Computed values

Q: What does LAK on r2SCAN geometries give for a Zn atom (bonded to 4 O; 2.37 Å from the defect) at interstitial H (charge -1; as a hydroxyl; nearest metals Zn at 2.3 Å, Zn at 2.4 Å, Zn at 2.6 Å, Ga at 2.6 Å and Zn at 2.6 Å) in Ga-Zn-O in the amorphous phase (Ga:Zn at. ratio 1:5) (remark: such values missed their lab check; a learned potential made the glass; metals trap two of the electrons, and in HSE06 such forms are almost never as stable as charge +1; includes a lasting rearrangement of the glass)?
A: The ⁶⁷Zn quadrupole coupling constant (C_Q) is 16.5 MHz.

Task: estimate the HSE06 on r2SCAN geometries result for a Zn atom (neighbours O at 1.97, 2.00 and 2.06 Å; H at 1.63 Å; nearest metal Zn at 2.89 Å; 1.63 Å from the defect) at an O vacancy with one H 3.4 Å away (charge -1; as H on metal; the missing O was bonded to 4 Zn; the metals nearest to the vacant site are In at 1.8 Å, Zn at 1.9 Å, Zn at 1.9 Å, Zn at 2.7 Å and Zn at 3.1 Å) in In-Zn-O in the amorphous phase (In:Zn at. ratio 1:3) (remark: such values missed their lab check; a learned potential made the glass; it may ionize in a larger cell; metals trap two of the electrons, and in HSE06 such forms are almost never as stable as charge +1; the sign means little, as η is near 1).
Answer: ⁶⁷Zn quadrupole coupling constant (C_Q) -18.3 MHz and quadrupolar asymmetry 0.94

Task: estimate the DFT-r2SCAN result for a Zn atom (bonded to 4 O; to 5 O without the defect; 3.63 Å from the defect) at interstitial H (charge +1; as a hydroxyl; nearest metals Zn at 2.4 Å, In at 2.6 Å, Zn at 2.8 Å, Ga at 3.2 Å and Ga at 3.4 Å) in amorphous In-Ga-Zn-O (In:Ga:Zn = 3:2:1) (remark: such values missed their lab check; a learned potential made the glass; the sign means little, as η is near 1).
Answer: ⁶⁷Zn quadrupole coupling constant (C_Q) -16.1 MHz and quadrupolar asymmetry 0.91

Q: What does DFT-r2SCAN give for a Zn atom (bonded to 4 O; 3.20 Å from the defect) at interstitial H (charge -1; as H on metal; nearest metals Ga at 1.6 Å, In at 2.9 Å, In at 3.1 Å, Zn at 3.2 Å and In at 3.3 Å) in amorphous In-Ga-Zn-O (In:Ga:Zn = 10:1:1) (remark: such values missed their lab check; a learned potential made the glass; the structure isn't a minimum in HSE06; usually not the lowest form at this charge)?
A: The ⁶⁷Zn quadrupole coupling constant (C_Q) is 25.4 MHz and the quadrupolar asymmetry is 0.73.

Task: estimate the LAK on r2SCAN geometries result for a Zn atom (bonded to 5 O; 3.85 Å from the defect) at interstitial H (charge -1; as a hydroxyl; nearest metals Zn at 2.6 Å, In at 2.7 Å, Ga at 2.8 Å, In at 2.9 Å and In at 2.9 Å) in amorphous In-Ga-Zn-O (In:Ga:Zn = 5:1:6) (remark: such values missed their lab check; a learned potential made the glass; it may ionize in a larger cell; metals trap two of the electrons, and in HSE06 such forms are almost never as stable as charge +1).
Answer: ⁶⁷Zn quadrupole coupling constant (C_Q) 22.6 MHz

Task: estimate the DFT-r2SCAN result for a Zn atom (bonded to 3 O; to 4 O without the defect; 2.55 Å from the defect) at an O vacancy (charge +2; the missing O was bonded to 1 In, 1 Ga and 1 Zn; nearest metals Ga at 2.4 Å, Zn at 2.6 Å, In at 2.6 Å, Ga at 2.8 Å and Ga at 2.9 Å) in amorphous In-Ga-Zn-O (In:Ga:Zn = 1:4:1) (remark: such values missed their lab check; a learned potential made the glass).
Answer: ⁶⁷Zn quadrupole coupling constant (C_Q) 56.0 MHz and quadrupolar asymmetry 0.11

Q: What does DFT-r2SCAN give for a Zn atom (bonded to 4 O at 1.91 to 2.01 Å) in In-Zn-O in the amorphous phase (In:Zn at. ratio 5:1) (sample 6, generated by quenching, no defect introduced) (remark: such values missed their lab check; a learned potential made the glass)?
A: The ⁶⁷Zn quadrupole coupling constant (C_Q) is 18.6 MHz and the quadrupolar asymmetry is 0.33.

Task: estimate the DFT-r2SCAN result for a Zn atom (neighbours O at 1.94, 1.97 and 2.02 Å; H at 1.68 Å; nearest metal Zn at 2.94 Å; 1.68 Å from the defect) at an O vacancy holding one H (charge +1; as H on metal; the missing O was bonded to 2 In and 2 Zn; nearest metals Zn at 1.9 Å, In at 2.3 Å, Zn at 2.6 Å, In at 2.7 Å and Zn at 3.1 Å) in amorphous In-Zn oxide (In:Zn = 1:2) (remark: such values missed their lab check; a learned potential made the glass).
Answer: ⁶⁷Zn quadrupole coupling constant (C_Q) -15.1 MHz and quadrupolar asymmetry 0.79

Q: What does HSE06 on r2SCAN geometries give for a Zn atom (bonded to 4 O; 3.07 Å from the defect) at an O vacancy holding one H (charge +1; as H on metal; the missing O was bonded to 4 Zn; nearest metals Zn at 1.7 Å, Zn at 2.0 Å, Zn at 2.2 Å, Zn at 2.7 Å and Zn at 3.2 Å) in Ga-Zn-O in the amorphous phase (Ga:Zn at. ratio 1:2) (remark: such values missed their lab check; a learned potential made the glass)?
A: The ⁶⁷Zn quadrupole coupling constant (C_Q) is 34.4 MHz.

Task: estimate the DFT-r2SCAN result for a Zn atom (bonded to 4 O and 1 H; to 4 O without the defect; 1.79 Å from the defect) at interstitial H (charge -1; as H on metal; nearest metals Zn at 1.6 Å, Zn at 1.8 Å, Ga at 2.8 Å, Zn at 2.9 Å and Zn at 2.9 Å) in Ga-Zn-O in the amorphous phase (Ga:Zn at. ratio 1:1) (remark: such values missed their lab check; a learned potential made the glass; usually not the lowest form at this charge).
Answer: ⁶⁷Zn quadrupole coupling constant (C_Q) 25.2 MHz and quadrupolar asymmetry 0.29

Q: What does HSE06 on r2SCAN geometries give for a Zn atom (bonded to 4 O at 1.90 to 2.19 Å) in In-Zn-O in the amorphous phase (In:Zn at. ratio 2:1) (sample 3, generated by quenching, no defect introduced) (remark: such values missed their lab check; a learned potential made the glass)?
A: The ⁶⁷Zn quadrupole coupling constant (C_Q) is 29.3 MHz.

Task: estimate the DFT-r2SCAN result for a Zn atom (bonded to 4 O at 1.94 to 2.06 Å) in In-Zn-O in the amorphous phase (In:Zn at. ratio 1:5) (sample 3, generated by quenching, no defect introduced) (remark: such values missed their lab check; a learned potential made the glass).
Answer: ⁶⁷Zn quadrupole coupling constant (C_Q) 19.4 MHz and quadrupolar asymmetry 0.85

Q: What does DFT-r2SCAN give for a Zn atom (bonded to 4 O; to 3 O without the defect; 3.65 Å from the defect) at an O vacancy (charge +2; the missing O was bonded to 4 Zn; nearest metals Zn at 2.2 Å, Zn at 2.5 Å, Zn at 2.6 Å, Ga at 3.3 Å and Ga at 3.6 Å) in amorphous In-Ga-Zn-O (In:Ga:Zn = 1:1:2) (remark: such values missed their lab check; a learned potential made the glass; the sign means little, as η is near 1)?
A: The ⁶⁷Zn quadrupole coupling constant (C_Q) is 32.4 MHz and the quadrupolar asymmetry is 0.95.

Task: estimate the HSE06 on r2SCAN geometries result for a Zn atom (bonded to 4 O; 3.49 Å from the defect) at an O vacancy (charge +2; the missing O was bonded to 2 Ga and 1 Zn; nearest metals Ga at 2.0 Å, Zn at 2.5 Å, Zn at 3.1 Å, Ga at 3.2 Å and Zn at 3.4 Å) in amorphous In-Ga-Zn-O (In:Ga:Zn = 1:3:6) (remark: such values missed their lab check; a learned potential made the glass; includes a lasting rearrangement of the glass).
Answer: ⁶⁷Zn quadrupole coupling constant (C_Q) 15.2 MHz

Task: estimate the DFT-r2SCAN result for a Zn atom (neighbours O at 1.85, 1.88, 2.13 and 2.25 Å; nearest metal Ga at 3.03 Å; 2.21 Å from the defect) at an O vacancy (charge +2; the missing O was bonded to 2 Ga and 2 Zn; nearest metals Ga at 2.1 Å, Zn at 2.2 Å, Zn at 2.5 Å, Ga at 2.6 Å and Ga at 3.4 Å) in amorphous In-Ga-Zn oxide (In:Ga:Zn = 1:2:1) (remark: such values missed their lab check; a learned potential made the glass; the sign means little, as η is near 1).
Answer: ⁶⁷Zn quadrupole coupling constant (C_Q) 47.1 MHz and quadrupolar asymmetry 0.97

Task: estimate the LAK on r2SCAN geometries result for a Zn atom (bonded to 5 O; 3.71 Å from the defect) at interstitial H (charge +1; as a hydroxyl; nearest metals Zn at 2.4 Å, Zn at 2.5 Å, Zn at 2.5 Å, In at 2.6 Å and In at 2.7 Å) in amorphous In-Ga-Zn-O (In:Ga:Zn = 5:1:3) (remark: such values missed their lab check; a learned potential made the glass; the structure isn't a minimum in HSE06; includes a lasting rearrangement of the glass).
Answer: ⁶⁷Zn quadrupole coupling constant (C_Q) 17.7 MHz

Task: estimate the DFT-r2SCAN result for a Zn atom (bonded to 4 O at 1.92 to 2.20 Å) in Ga-Zn-O in the amorphous phase (Ga:Zn at. ratio 5:1) (sample 4, generated by quenching, no defect introduced) (remark: such values missed their lab check; a learned potential made the glass).
Answer: ⁶⁷Zn quadrupole coupling constant (C_Q) 45.1 MHz and quadrupolar asymmetry 0.57

Task: estimate the DFT-r2SCAN result for a Zn atom (bonded to 4 O at 1.90 to 2.15 Å) in amorphous In-Ga-Zn-O (In:Ga:Zn = 2:3:1) (sample 8, generated by quenching, no defect introduced) (remark: such values missed their lab check; a learned potential made the glass).
Answer: ⁶⁷Zn quadrupole coupling constant (C_Q) 31.6 MHz and quadrupolar asymmetry 0.70

Task: estimate the DFT-r2SCAN result for a Zn atom (bonded to 4 O at 1.95 to 2.10 Å) in In-Zn-O in the amorphous phase (In:Zn at. ratio 1:1) (sample 7, generated by quenching, no defect introduced) (remark: such values missed their lab check; a learned potential made the glass).
Answer: ⁶⁷Zn quadrupole coupling constant (C_Q) -18.1 MHz and quadrupolar asymmetry 0.85

Task: estimate the HSE06 on r2SCAN geometries result for a Zn atom (bonded to 4 O; to 5 O without the defect; 3.52 Å from the defect) at two interstitial H from a split H2 (charge 0; as one H on metal and a hydroxyl; the metals nearest to either H are Zn at 1.7 Å, Zn at 1.7 Å, Zn at 2.3 Å, Ga at 2.4 Å and Ga at 2.6 Å) in InGaZnO₄ (amorphous, low density, 5.53 g/cm³) (remark: such values missed their lab check; a learned potential made the glass).
Answer: ⁶⁷Zn quadrupole coupling constant (C_Q) -23.4 MHz

Q: What does HSE06 on r2SCAN geometries give for a Zn atom (bonded to 4 O; 3.05 Å from the defect) at an O vacancy with one H 4.0 Å away (charge -1; as H on metal; the missing O was bonded to 2 In and 2 Zn; the metals nearest to the vacant site are In at 1.3 Å, In at 1.7 Å, In at 2.8 Å, Zn at 3.8 Å and Ga at 3.8 Å) in amorphous In-Ga-Zn-O (In:Ga:Zn = 3:1:2) (remark: such values missed their lab check; a learned potential made the glass; metals trap two of the electrons, and in HSE06 such forms are almost never as stable as charge +1)?
A: The ⁶⁷Zn quadrupole coupling constant (C_Q) is 16.2 MHz.

Q: What does DFT-r2SCAN give for a Zn atom (bonded to 4 O at 1.86 to 2.06 Å) in amorphous In-Ga-Zn-O (In:Ga:Zn = 4:1:1) (sample 7, generated by quenching, no defect introduced) (remark: such values missed their lab check; a learned potential made the glass)?
A: The ⁶⁷Zn quadrupole coupling constant (C_Q) is -23.2 MHz and the quadrupolar asymmetry is 0.79.

Q: What does LAK on r2SCAN geometries give for a Zn atom (bonded to 5 O; to 4 O without the defect; 2.34 Å from the defect) at interstitial H (charge -1; as a hydroxyl; nearest metals Zn at 2.3 Å, Zn at 2.4 Å, Ga at 2.6 Å, In at 2.6 Å and In at 3.0 Å) in amorphous In-Ga-Zn-O (In:Ga:Zn = 1:3:2) (remark: such values missed their lab check; a learned potential made the glass; metals trap two of the electrons, and in HSE06 such forms are almost never as stable as charge +1)?
A: The ⁶⁷Zn quadrupole coupling constant (C_Q) is -16.5 MHz.

Task: estimate the LAK on r2SCAN geometries result for a Zn atom (bonded to 4 O; 3.27 Å from the defect) at an O vacancy (charge 0; the missing O was bonded to 3 In and 1 Zn; nearest metals In at 1.9 Å, Zn at 2.3 Å, In at 2.4 Å, In at 2.5 Å and Zn at 2.8 Å) in amorphous In-Ga-Zn-O (In:Ga:Zn = 2:1:3) (remark: such values missed their lab check; a learned potential made the glass; it may ionize in a larger cell; the sign means little, as η is near 1).
Answer: ⁶⁷Zn quadrupole coupling constant (C_Q) 25.0 MHz

Q: What does DFT-r2SCAN give for a Zn atom (bonded to 4 O; 2.66 Å from the defect) at an O vacancy (charge 0; the missing O was bonded to 1 In and 2 Ga; nearest metals In at 1.5 Å, Ga at 1.6 Å, Ga at 2.4 Å, Zn at 2.7 Å and In at 3.4 Å) in amorphous In-Ga-Zn oxide (In:Ga:Zn = 3:1:1) (remark: such values missed their lab check; a learned potential made the glass)?
A: The ⁶⁷Zn quadrupole coupling constant (C_Q) is -15.2 MHz and the quadrupolar asymmetry is 0.78.